Calculated properties

| formula | system | method | remark | result |
|---|---|---|---|---|
| Cl-substituted m-HfO₂(1̄11), initially bare, with 3.1 O per nm² removed and 2 Cl added for each | simulation cell with a 1.31 nm² cross-section parallel to the surface | r2SCAN+rVV10 | - | Bader charge state (average net charge) of newly added Cl attached to 2 Hf -0.68 e; average Cl–Hf bond length of added Cl bonded to 2 Hf 2.632 Å |
| initially bare (110)-oriented rutile TiO₂ after replacement of 1.7 × 10¹⁴ O atoms/cm² with 2 F per atom removed | simulation cell with a 1.15 nm² cross-section parallel to the surface | r2SCAN+rVV10 | a rebuilt layer, which a real surface needn't reach; sensitive to the slab's thickness | Bader charge state (average net charge) of newly added F attached to 1 Ti -0.59 e; average F–Ti bond length of added F bonded to 1 Ti 1.752 Å |
| structurally rearranged amorphous SiO₂ carrying free OH groups after adsorbing 2.8 HCl molecules per square nanometer | simulation cell with a 1.45 nm² cross-section parallel to the surface | r2SCAN+rVV10 | a rebuilt layer, which a real surface needn't reach; one patch of a glass that a learned potential made | Bader charge state (average net charge) of newly added H attached to 1 O 0.63 e; average H–O bond length of added H bonded to 1 O 0.974 Å |